DFT results

| formula | symmetry | theory | result |
|---|---|---|---|
| Ba8Zr3Sb4O24 | I4/mmm | r2SCAN | electrons per atom (filled shells, Sb 5p) 1.1; band centre from the valence band top (filled shells, Sb 5p) -4.29 eV; electrons per atom (filled shells, O 2p) 5.1; band centre from the valence band top (filled shells, O 2p) -1.84 eV |
| Cd2OTe | #122 | r²SCAN shifted to the HSE06 gap | calculated onset above band gap 0.19 eV; onset of direct absorption at 10 per μm 2.20 eV; direct absorption at 589 nm 9.3 per μm; efficiency of an ideal solar cell 0.5 μm thick by direct absorption 10.3 % |
| Ag2AuIn | #139 | r2SCAN | calculated band gap with spin-orbit coupling 0.00 eV |
| Mg4Ir2GaSi | P-6m2 | r2SCAN | electrons per atom (filled shells, Si 3p) 3.4; band centre from the Fermi level (filled shells, Si 3p) -3.65 eV |
| Cu(NH3)2Br | #15 | r²SCAN+rVV10 | calculated least direct gap 2.32 eV |
| Nb2(PO4)3 | #15 | r2SCAN | permittivity at 633 nm (ε1) 3.0; permittivity at 633 nm (ε2) 0.00 |
| Rb2LaPuTe4 | P2/m | r²SCAN+rVV10 | mean electron mass 8.80 electron masses |
| Li5WBr8 | #65 | r²SCAN+U shifted to the HSE06 gap | refractive index at 589 nm (along a) 2.05; refractive index at 589 nm (along b) 2.05; refractive index at 589 nm (along c) 2.06 |